Simulation summary

compound & symmetry & theory & remark & ΔHf [eV atom⁻¹] \\
\hline
monoclinic MoV₃O₈ & Cm & DFT-LDA & - & -2.56 \\
orthorhombic CoZn₂Al₄ & Cmcm & DFT (PBE) & - & -0.15 \\
trigonal Pb₃SiGe₄ & P3m1 & PBEsol+D3(BJ) & doubtful: it includes the strain energy of another functional's geometry & 0.32 \\
hexagonal Al₃Ta₃As₈ & P6̄ & PET-OMat-S (machine-learned potential) & - & 0.05 \\
orthorhombic SbB₃N₄ & Imm2 & SevenNet-l3i5 (machine-learned potential) & doubtful: it includes the strain energy of another functional's geometry & -0.09 \\
tetragonal Sr₂BiNbO₆ & P4/mmm & DFT (PBEsol) & doubtful: it includes the strain energy of another functional's geometry & -2.35 \\
cubic perovskite BiAlO₃ & Pm3̄m & PBE+D3(BJ) & - & -2.14 \\
Ta3W3N4 & P4mm & vdW-DF & doubtful: it includes the strain energy of another functional's geometry & -0.72 \\
orthorhombic CrNi₂B₃ & Amm2 & DFT (PBEsol) & - & -0.35 \\
tetragonal ZrVCN & P4/mmm & DFT (PBE) & doubtful & -0.96 \\
EuScMn4P4 & P2/m & SevenNet-0 (machine-learned potential) & - & -0.77 \\
Cd2Sb2O7 & Fd-3m & SevenNet-l3i5 (machine-learned potential) & - & -1.35 \\
Sn3SSeTe & P3m1 & LDA+SOC & doubtful: it includes the strain energy of another functional's geometry & -0.41 \\
cubic ordered Ta₃Sn₀.₅Ge₀.₅ & Pm3̄ & DFT (PBE) & - & -0.02 \\
orthorhombic ordered Al₀.₇₅Ga₀.₂₅Sb₀.₅As₀.₅ & Pmm2 & SevenNet-l3i5 (machine-learned potential) & - & -0.28 \\
trigonal In₂GaP₂Sb & P3m1 & PET-MAD-S 1.6+D3(BJ) (machine-learned potential) & - & -0.28 \\
trigonal MgMnTe₂ & P3m1 & PET-OMat-S+D3(BJ) (machine-learned potential) & not the ground state & -0.43 \\
Mn2CoPtNi4 & Pmm2 & PET-OMat-S (machine-learned potential) & - & -0.14 \\
Cr6SiAs & Pm-3 & DFT (r2SCAN) & doubtful: it includes the strain energy of another functional's geometry & -0.02 \\
monoclinic Ga₄As₂NSb & Pm & DFT (PBEsol) & doubtful: it includes the strain energy of another functional's geometry & -0.12 \\
MnHg4O5 & P3m1 & PBE+U & - & -0.79 \\
trigonal La₃Ni₅SiO₁₄ & P3 & PBE+U & - & -2.18 \\
HfSn3S8 & C2/m & r2SCAN+D3(BJ) & - & -0.88 \\
monoclinic GeSi₅C₅Sn & Pm & PET-MAD-S 1.6 (machine-learned potential) & - & 0.22 \\
AgSi3 & P-6m2 & DFT (PBEsol) & - & 0.36 \\
tetragonal ordered Ca₀.₅Ba₀.₅ZrO₃ & P4mm & SevenNet-l3i5 (machine-learned potential) & - & -3.16 \\
monoclinic ordered PtSi₀.₂₅Ge₀.₇₅ & Pm & TPSS & doubtful: it includes the strain energy of another functional's geometry & -0.50 \\
orthorhombic Pb₂ZrSnO₆ & Pmm2 & DFT (r2SCAN) & doubtful: it includes the strain energy of another functional's geometry & -2.22 \\
monoclinic Ti₂PtNiSi₄ & Pm & SCAN & doubtful: it includes the strain energy of another functional's geometry & -0.57 \\
rhombohedral MgScGaO₄ & R3m & BLYP & doubtful: it includes the strain energy of another functional's geometry & -2.82 \\
tetragonal TiNi₁₅Al₄ & P4/mmm & DFT (PBE) & - & -0.45 \\
cubic La₃YAl₄O₁₂ & Im3̄m & SCAN & doubtful: it includes the strain energy of another functional's geometry & -3.70 \\